With r2SCAN, with the LDA for the positron, we obtain for As4HgIn4Se [R3m] a positron lifetime in the defect-free lattice of 252 ps.
Calculations on Cu2ZnSnTeSe3 [P1] with DFT-HSE06 yield a computed band-gap energy of 0.75 eV.
With DFT-HSE06, we obtain for CdO5Zn4 [I-4m2] a total magnetic moment per atom of 0.00 Bohr magnetons per atom.
Calculations on Ag3BiTe3 [R-3] with DFT-r2SCAN yield a bulk modulus B of 34 GPa.
Calculations on interstitial Ga in Hg2ZnSe3 [Cc] with r2SCAN+rVV10 yield a partial atomic volume of a single added Ga atom of 22.6 Å³ and a change in total magnetic moment of the cell on adding one Ga atom of 0.00 μB.
Calculations on Ag4S5Te [P-1] with a fit to the RPA's screening (on r2SCAN's bands) yield a screening parameter μ of 1.27 Å⁻¹.
Calculations on CaN2Zn2 [P-3m1] with r2SCAN, without spin-orbit coupling, at 300 K yield a conduction-band density of states effective mass of 0.16 m0 and a m*_DOS,h of 1.37 m0.
Calculations on a H interstitial in BeHg2Te3 [Cmc2_1] with r2SCAN+rVV10 yield a partial atomic volume of a single added H atom of 20.8 Å³ and a change in total magnetic moment of the cell on adding one H atom of 0.00 μB.